First-principles data

MACE-MPA-0 (machine-learned potential) predicts that Nb2S5 [I4/mmm] has a B0 of 49 GPa. DFT-PBEsol gives Cd2 Hg3 Se2 Te3 [Imm2] a longest Se bond length in the first coordination shell of 2.696 Å. PET-MAD-S 1.6 (machine-learned potential) predicts that Hg1 Sr1 Te2 [R-3m] has a wavenumber of the lowest-lying optical phonon at the Brillouin zone centre (negative if imaginary) of 48.69 cm^-1. DFT-PBE gives γ-CuBr a directionally averaged hole effective mass (harmonic mean) of 0.432 m_e, a Voigt–Reuss–Hill shear modulus of 11.67 GPa, a VRH-averaged elastic modulus E of 32.10 GPa, an elastic stiffness constant C11 of 51.29 GPa and an elastic stiffness constant C12 of 38.41 GPa. In the lab, CuBr (F-43m) shows a hole mass of 1.4 m_e (from emission band temperature shift, exciton-electron collision emission), a C11 of 43.5 GPa and a C12 of 34.9 GPa. SevenNet-0 (machine-learned potential) gives Hg1 Se6 Zn5 [P3m1] a Voigt–Reuss–Hill shear modulus of 18.72 GPa, a VRH-averaged elastic modulus E of 50.32 GPa, an elastic stiffness constant C11 of 82.77 GPa, an elastic stiffness constant C12 of 40.35 GPa, an elastic stiffness constant C13 of 35.34 GPa and an elastic stiffness constant C33 of 96.88 GPa. PET-MAD-S 1.6 (machine-learned potential) gives Al2 Ga2 Sr1 [P-3m1] a B0 of 45 GPa. MACE-MPA-0 (machine-learned potential) predicts that Ge1 Ni4 Si3 [Pm] (+1.6% biaxial strain parallel to (001)) has a mean atomic volume of 12.6 Å^3/atom. DFT-PBE predicts that Al4 In4 Pr1 V4 [I4/mmm] has a mean atomic volume of 19.3 Å^3/atom.